Task: estimate the HSE06-D3(BJ)//r2SCAN+rVV10 result for the reaction Hf(NMe2)4 → HfC8H24N4(H)* (in which the surface's O-H bond parts, with what it took from the surface in brackets; Hf(NMe2)4 = tetrakis(dimethylamido)hafnium) at a full inhibitor layer of FC6H4NH2 (bound by FC6H4NH2 + OH* → C6H5NF* + H2O; 3.3 per nm²), less one molecule per cell, on OH-terminated amorphous HfO2 (6.7 OH nm⁻²) (supercell area of 1.19 nm²) (remark: not checked against measurements; one patch of a glass that a learned potential made).
Answer: reaction energy before product desorption, relative to the separated reactants -1.42 eV